Computed values

| compound | case | theory | remark | result |
|---|---|---|---|---|
| near-interface H interstitial in HfSiO4/Si(001) | d = 0.2 Å into a-HfSiO4 from interface #1, Si(001) (upper face)/HfSiO4, CN = 1 (to Si) for q = +1, CN = 1 (to Si) for q = -1 | HISS | one site in one model; one charge is only metastable; its rebonding leaves an atom further out short of a bond; not converged with the cell's size; the same calculation in HSE06 missed its lab check | thermodynamic transition level ε(+1/0) relative to the Si valence band maximum 2.31 eV |
| [Pt(OH)4(H2O)2](aq) + C2H2O4 ⇌ [Pt(C2O4)(OH)2(H2O)2](aq) + 2 H2O | ligand, in any protonation state: oxalate | r²SCAN-D4/SMD//B3LYP-D4 with 12 explicit outer waters | not checked against measurements, and ωB97M-V/SMD's mean absolute error on binding constants is 2.5 log units | logarithmic equilibrium constant log K at 25 °C 7.1 |
| rhodium (111) surface, bare before adsorption, with 5.4 × 10¹⁴ I atoms/cm² adsorbed | simulation cell with a 0.75 nm² cross-section parallel to the surface | r²SCAN+rVV10 | from a provisional projection; r2SCAN+rVV10's magnetism here may be an artefact | mean ICOHP of the intact Rh–Rh back bonds before modification, for surface Rh bonded to 1 I of the added atoms -1.27 eV; final-state average ICOHP of the unbroken back bonds to Rh of surface Rh atoms having 1 added I neighbours -1.22 eV |
| monoclinic hafnium oxide | barium atom occupying a hafnium lattice site paired with a zirconium atom occupying a hafnium lattice site, charge -1, spin 1/2, about C1 symmetry, nucleus: Ba with 8 O at 2.38 to 3.28 Å, part of the defect, 4.43 Å from the atom with the most spin | DD-PBE0 on HSE06 geometries | this charge is never the stable one; the isotropic part lacks core polarization | isotropic ¹³⁷Ba hyperfine coupling a 88.5 MHz; anisotropic ¹³⁷Ba hyperfine parameter b (A∥ = a + 2b) 28.8 MHz |